First-principles data

HSE06 gives the Sr_{Hf}-Hᵢ associate in ordered Hf₀.₅Zr₀.₅O₂ (Pc) (polar orthorhombic phase, Hf and Zr in alternate (001) planes, charge 0, spin 1/2, about C1 symmetry, nucleus: Sr with 8 O at 2.30 to 3.03 Å and 1 H at 2.81 Å, part of the defect, 2.32 Å from the atom with the most spin) (remark: this charge is never the stable one) a ⁸⁷Sr quadrupole coupling e²Qq/h of -48.3 MHz, an EFG asymmetry (Vxx − Vyy)/Vzz of 0.81, a spin-up minus spin-down electron count in the atom's Voronoi cell of 0.022 electrons, a s-orbital spin population in the atom's PAW sphere of 0.008 electrons, a l = 1 component of the spin population in the atom's PAW sphere of 0.013 electrons and an atomic d spin population ρd (PAW sphere) of 0.014 electrons.

HSE06 predicts that the Os_{Ti} defect in tetragonal STO (I4/mcm) (charge +3, spin 1/2, about C1 symmetry, nucleus: Sr with 12 O at 2.67 to 2.89 Å, 3.45 Å from the atom with the most spin, mean of 2 alike) (remark: some of the distortion may be the host's own) has a ⁸⁷Sr quadrupole coupling e²Qq/h of 17.8 MHz, an EFG asymmetry (Vxx − Vyy)/Vzz of 0.42 and a spin-up minus spin-down electron count in the atom's Voronoi cell of 0.001 electrons.